Formula; Symmetry; System; Method; Formation energy of interstitial H⁺ at the valence-band top, from H2 gas, by HSE06 [eV]
ZnIn2SnSb4; I-42m; H_i; the study of a defect in HSE06 (with r2SCAN's lattice and size correction); 1.17
AgHg2AlSe4; I-42m; H_i; the study of a defect in HSE06 (with r2SCAN+rVV10's lattice and size correction); 0.35
Cd2OSe; I-42d; H_i; the study of a defect in HSE06 (with r2SCAN's lattice and size correction); -0.84
CuIn3As2Se2; P-4m2; H_i; the study of a defect in HSE06 (with r2SCAN+rVV10's lattice and size correction); 0.97